DFT results

TiMnO4(0 0 1) surface (space group P2/c, No. 13), 7.3 Å thick film
functional: HISS
remark: not the ground state
total magnetic moment per atom: 0.50 μ_B/atom

MnCo3Ga2 (space group Cmmm, No. 65)
functional: r2SCAN
total magnetic moment per atom: 0.93 μ_B/atom

PtV2Se6 (space group C2/m, No. 12), two-dimensional (2D) nanosheet, 1-layer
functional: r2SCAN
total magnetic moment per atom: 0.26 μ_B/atom

MnNi2Al3 (space group P4/mmm, No. 123)
functional: HSE06
total magnetic moment per atom: 0.53 μ_B/atom

Fe8Pt (space group I4/mmm), (100) surface, 17.1 Å film
functional: PBEsol
total magnetic moment per atom: 2.34 μ_B/atom

VBiO3(1 0 0) surface (space group Pnma, No. 62), 8.4 Å thick film
functional: PBEsol
total magnetic moment per atom: 0.36 μ_B/atom

YCuP, film, in (11-20) orientation,, slab thickness of about 8 Å, indexed in the ordered cell, Cu atoms nearest the surface replaced with Co
functional: r2SCAN
total magnetic moment per atom: 0.12 μ_B/atom

CoNi2 (space group Immm), (001) surface, 11.0 Å film
functional: r2SCAN
total magnetic moment per atom: 1.09 μ_B/atom

Mn2Fe2Pt4Ni5 (space group Cm, No. 8)
functional: PBEsol
total magnetic moment per atom: 1.29 μ_B/atom

La2Mn2O3Se2(1 0 0) surface (space group I4/mmm, No. 139), 6.0 Å thick film
functional: PBEsol
remark: not the ground state
total magnetic moment per atom: 0.98 μ_B/atom

MnAu5Al (space group P4/mmm)
functional: PBEsol
total magnetic moment per atom: 0.65 μ_B/atom

VNbO4 (space group Cmm2, No. 35)
functional: PBEsol
total magnetic moment per atom: 0.30 μ_B/atom